First-principles data

* a-InGaZnO$_4$, In atom (bonded to 6 O; 3.78 Å from the defect) at an O vacancy (charge 0; the missing O was bonded to 1 In, 1 Ga and 2 Zn; nearest metals Zn at 1.5 Å, Ga at 2.0 Å, Zn at 2.3 Å, In at 2.9 Å and Ga at 3.3 Å): DFT (r2SCAN) (remark: not checked against measurements; a learned potential made the glass; with the core hole its sign may differ) In 1s binding energy shift without final-state effects, relative to the In average in the defect-free film -0.45 eV, In 1s binding energy shift without final-state effects, relative to the same atom in the absence of the defect 0.02 eV